Simulation summary

LuYO4 (Cm) by PBEsol => polycrystalline transverse sound velocity 3.033 km s⁻¹, θ_D^el 438.0 K
Ca3SbBr2Cl (P4/mmm) by MACE-MPA-0 (machine-learned potential) => polycrystalline transverse sound velocity 2.597 km s⁻¹, θ_D^el 269.1 K
ordered AuSeBr0.75Cl0.25 (P1) by HSE06+D3(BJ) => polycrystalline transverse sound velocity 1.300 km s⁻¹, θ_D^el 145.4 K
W2VMo3Cr2 (I4mm) by MACE-MPA-0 (machine-learned potential) => polycrystalline transverse sound velocity 3.121 km s⁻¹, θ_D^el 427.4 K
KRb3Ge2As4 (Cm) by PET-MAD-S 1.6 (machine-learned potential) => polycrystalline transverse sound velocity 1.651 km s⁻¹, θ_D^el 170.5 K
CuFr2Cl5 (P4/mmm) by PBEsol => polycrystalline transverse sound velocity 1.237 km s⁻¹, θ_D^el 128.2 K
ordered CuGe2Sb2.5As0.5 (Cm) by PET-OMat-S (machine-learned potential) => polycrystalline transverse sound velocity 1.912 km s⁻¹, θ_D^el 210.6 K
SnLiCsBr5Cl (P1) by MACE-MPA-0+D3(BJ) (machine-learned potential) => polycrystalline transverse sound velocity 1.103 km s⁻¹, θ_D^el 111.1 K
Cd3HgMg2S3Te3 (P31m) by LDA => polycrystalline transverse sound velocity 1.674 km s⁻¹, θ_D^el 185.5 K
ordered LaSb0.25As0.75 (Pm-3m) by PBEsol => polycrystalline transverse sound velocity 2.473 km s⁻¹, θ_D^el 263.9 K
Sc3K3Se2STe3 (Cm) by PET-MAD-S 1.6 (machine-learned potential) => polycrystalline transverse sound velocity 2.615 km s⁻¹, θ_D^el 281.6 K
Al2GaAs2Sb (I-4m2) by PBEsol => polycrystalline transverse sound velocity 2.851 km s⁻¹, θ_D^el 323.6 K